DFT results

crystal  space group  functional  result
BaGa<sub>4</sub>Te<sub>7</sub>  Pmn2<sub>1</sub>, #31  r²SCAN+rVV10  cell volume per atom 32.8 Å³/atom
Li<sub>11</sub>O<sub>6</sub>  P6<sub>3</sub>/mmc, #194  r2SCAN meta-GGA  shear modulus 43 GPa; tensile modulus 111 GPa